First-principles data

| formula | case | method | remark | isotropic ¹¹⁹Sn hyperfine coupling a [MHz] | axial ¹¹⁹Sn hyperfine coupling b (A∥ = a + 2b) [MHz] |
|---|---|---|---|---|---|
| rutile tin dioxide | gallium–nitrogen complex (Ga_Sn–N_O), charge -1, spin 1/2, about C2v symmetry, nucleus: Sn with 5 O at 2.07 to 2.09 Å and 1 N at 2.11 Å, 2.11 Å from the atom with the most spin, mean of 2 alike | HSE06 hybrid DFT | the isotropic part lacks core polarization | 437 | 11.1 |